Computed values

When Ga on As's site next to O on As's site in zinc-blende GaAs (F-43m) (charge 0, spin 1/2, about C1 symmetry, nucleus: As with 4 Ga at 2.44 to 2.60 Å, 3.8 Å from the atom with the most spin) is calculated with HSE06 (remark: the isotropic part lacks core polarization; in a test radical the isotropic part was over 25% off the all-electron value), the Fermi contact hyperfine constant of ⁷⁵As is 45.6 MHz and the b(⁷⁵As) (anisotropic hf term, A∥ = a + 2b) is 8.87 MHz.

When gaseous Mn(SiH3)(CO)5 (name: pentacarbonyl(silyl)manganese) is calculated with binary-encounter-Bethe (BEB) theory on G0W0 levels//ωB97X-D3(BJ) (remark: not checked against measurements), the maximum total electron ionization cross section σ$_{max}$ is 22.7 Å² and the electron energy at the peak of the ionisation cross section is 88 eV.

We ran rev-vdW-DF2//r2SCAN+rVV10 on the reaction O-H* + InCl3 → O-InCl2* + HCl (first ligand exchange) on hydroxylated monoclinic HfO$_{2}$($\bar{1}$11) surface bearing 2.3 terminal OH and 2.3 bridging OH per nm² (A$_{cell}$ = 1.31 nm²) (remark: r2SCAN+rVV10 missed its lab check on barriers; no saddle was found) and found that its reaction barrier with respect to the adsorbed initial state is 1.92 eV.

When an In atom (with a share of the trapped electrons; neighbours O at 2.17, 2.19, 2.24 and 2.30 Å; nearest metal In at 2.86 Å; 5.88 Å from the defect) at interstitial H (charge -1; as a hydroxyl; nearest metals In at 2.6 Å, In at 2.6 Å, In at 2.8 Å, In at 2.9 Å and In at 3.3 Å) in a-In-Ga-O (cation ratio In:Ga = 2:1) is calculated with r2SCAN ΔSCF (remark: not checked against measurements; a learned potential made the glass; metals trap two of the electrons, and in HSE06 such forms are almost never as stable as charge +1; without the cell's charged background, about 0.2 eV higher per unit of positive charge), the E$_{B}$(In 3d) − ⟨E$_{B}$(In 3d, defect-free film)⟩ is -0.38 eV.

We ran HSE06 on r2SCAN geometries on a Zn atom (with a share of the trapped electrons; neighbours O at 1.99, 2.00 and 2.17 Å; nearest metal Ga at 2.44 Å; 1.78 Å from the defect) at an O vacancy holding one H (charge -1; as H on metal; the missing O was bonded to 1 Ga and 3 Zn; nearest metals Ga at 1.6 Å, Zn at 1.8 Å, Zn at 2.1 Å, Zn at 2.7 Å and Ga at 3.2 Å) in a-Ga-Zn-O (cation ratio Ga:Zn = 1:5) (remark: such values missed their lab check; a learned potential made the glass; metals trap two of the electrons, and in HSE06 such forms are almost never as stable as charge +1; the sign means little, as η is near 1) and found that its nuclear quadrupole coupling constant C_Q of ⁶⁷Zn is 25.9 MHz and its EFG asymmetry parameter η is 0.94.

When cleavage on the (10-10) plane of MoC (P-6m2) (WC-type structure, cut between atomic planes 1.68 Å apart, with C outermost on one side and Mo on the other) is calculated with r2SCAN, the number of broken bonds per unit area is 24.4 per nm² and the constrained (uniaxial-strain) modulus M normal to the plane is 651 GPa.

When (CH$_{3}$)$_{3}$CNH$_{2}$/Ru(0001) precovered with tmm at a density of 2.9 nm⁻² (1.02 nm² cell, tmm: trimethylenemethane) is calculated with RPBE//rev-vdW-DF2 (remark: the same calculation in rev-vdW-DF2 missed its lab check on clean surfaces), the surface binding energy of the adsorbate, E$_{b}$ (negative if bound) is 0.14 eV.

When an isolated In adatom on clean anatase TiO$_{2}$(101) is calculated with transition-state theory on r2SCAN+rVV10 (remark: this method missed its lab check on barriers; the search for paths was incomplete; a saddle lies slightly off the traced path), the k$_{hop}$,2 per path, second-easiest direction (T = 25 °C) is 0.00032 s⁻¹, the k$_{hop}$,2 per path, second-easiest direction (T = 100 °C) is 0.51 s⁻¹, the k$_{hop}$,2 per path, second-easiest direction (T = 250 °C) is 2300 s⁻¹ and the k$_{hop}$,2 per path, second-easiest direction (T = 400 °C) is 240000 s⁻¹.

We ran ωB97M-V/SMD//B3LYP-D4 on H$_{3}$O⁺-assisted cleavage of the Si–N bond by H$_{3}$PO$_{4}$ in water for the Si(CH$_{3}$)(OH)$_{2}$-NHSiH$_{3}$ cluster model of SiCN (associative route in 1 M pre-associated etchant with 3 extra explicit solvent waters) (remark: this method missed its lab check; the change with temperature is unreliable; ωB97M-V's Si-N barriers are far below those from measured etch rates) and found that its ΔG‡ at 80 °C (maximum rise in G from the reactants or any prior minimum) is 55.1 kJ mol⁻¹, its log10 of the per-bond transition state theory rate in s⁻¹ at 80 °C with 1 M preformed etchant complex is 4.7, its ΔG‡ at 160 °C (maximum rise in G from the reactants or any prior minimum) is 74.1 kJ mol⁻¹ and its log10 of the per-bond transition state theory rate in s⁻¹ at 160 °C with 1 M preformed etchant complex is 4.0.

When the Zr$_\text{Al}$–Ti$_\text{Al}$ pair in wurtzite AlN (charge 0, spin 1, about Cs symmetry, nucleus: Ti with 4 N at 1.99 to 2.10 Å, part of the defect and with the most spin) is calculated with DD-PBE0 on HSE06 geometries (remark: the ground state is unsure), the net spin within the atom's Voronoi cell is 1.091 electrons.

When the abstraction reaction IrCl₃ + SiCl₃ → IrCl₂ + SiCl₄ in the gas phase is calculated with CCSD(T)//ωB97X-D3(BJ) (remark: the same calculation in ωB97M-V missed its lab check on transition metals' reaction enthalpies; strong spin-orbit coupling is left out), the ΔH of reaction at 298 K is -214.4 kJ mol⁻¹.

We ran r2SCAN+rVV10 on MoF$_{6}$ adsorption on the pristine TiN(111) slab with Ti termination (adsorbed without dissociation, 1.08/nm²) (remark: the slab's magnetism is unchecked; the slab's magnetism is probably much exaggerated; at best metastable, as a reacted form is lower in r2SCAN+rVV10) and found that its shortest bond length between an F atom of the adsorbate and an Ti atom of the surface is 1.94 angstrom and its largest change in d(Mo–F) from the free to the adsorbed molecule is 0.283 angstrom.

We ran rev-vdW-DF2 on the band of the bend of OH bonded to Si (the highest in wavenumber of 3 such; one mode per cell) at the reacting site before the step O-H* + (O)2Hf(C5H5)(NMe2)* → (O)3Hf(C5H5)* + HNMe2 (earlier: HfCp(NMe2)3 binds at O-H and loses NMe2 as HNMe2, then the grafted group loses NMe2 as HNMe2 to another O-H) on amorphous SiO$_{2}$ surface carrying 4.1 × 10¹⁴ OH/cm² (1.5 nm² per periodic cell) (remark: such values missed their lab check in r2SCAN+rVV10; one small patch, and a learned potential made the glass) and found that its vibrational frequency in the harmonic approximation is 1140 cm⁻¹.

We ran rev-vdW-DF2 on acac(ads) + H$_{2}$O$_{2}$(ads) → Hacac(ads) + OOH(ads) on Cu(111) (Hacac: acetylacetone (enol), acac: acetylacetonate) and found that its O-H separation at the saddle point for the dissociating bond is 1.40 angstrom, its TS O···H distance (bond formation) is 1.10 angstrom, its magnitude of the imaginary frequency at the transition state in the rigid-slab approximation is 103 cm⁻¹, its q$_{Bader}$(ads) at the TS is -0.70 e and its ΔE$_{ZPE}$‡ for the forward reaction is -0.04 eV.

We ran transition-state theory on rev-vdW-DF2 with r2SCAN+rVV10's prefactor on H_1 on clean InP(110) (remark: the same calculation in r2SCAN+rVV10 missed its lab check on barriers) and found that its per-path rate constant for hopping in the lowest-barrier direction at 25 °C is 8.1e-08 s⁻¹, its per-path rate constant for hopping in the lowest-barrier direction at 100 °C is 0.0010 s⁻¹, its per-path rate constant for hopping in the lowest-barrier direction at 250 °C is 48 s⁻¹ and its per-path rate constant for hopping in the lowest-barrier direction at 400 °C is 20000 s⁻¹.

We ran LAK on r2SCAN geometries on an O atom (neighbours Zn at 1.99 Å (which has 4 O), Zn at 2.01 Å (3 O), Zn at 2.02 Å (4 O), In at 2.19 Å (5 O); 2.57 Å from the defect) at an O vacancy with one H 3.3 Å away (charge 0; as H on metal; the missing O was bonded to 4 Zn; the metals nearest to the vacant site are In at 1.8 Å, Zn at 2.0 Å, Zn at 2.1 Å, In at 2.5 Å and Zn at 3.4 Å) in amorphous In-Zn oxide (In:Zn = 1:5) (remark: a learned potential made the glass; it may ionize in a larger cell; this form is never the stable one in HSE06) and found that its s-like net spin within the atom's PAW radius is 0.008 electrons and its p spin population ρ$_{p}$ inside the atom's PAW sphere is 0.057 electrons.